Simulation summary

[PET-OMAD-S+D3(BJ) (machine-learned potential)] tetragonal AgAlGeS4 (I-4): elastic constant C44 = 28.32 GPa, Poisson's ratio (Hill average) = 0.301, longitudinal speed of sound in a polycrystal = 4.327 km/s, transverse speed of sound in a polycrystal = 2.308 km/s, elastic Debye temperature = 279.3 K
[PET-OMat-S (machine-learned potential)] tetragonal Mn3CoPd2 (P4/mmm): elastic constant C44 = 88.34 GPa, Poisson's ratio (Hill average) = 0.344, longitudinal speed of sound in a polycrystal = 4.676 km/s, transverse speed of sound in a polycrystal = 2.279 km/s, elastic Debye temperature = 316.3 K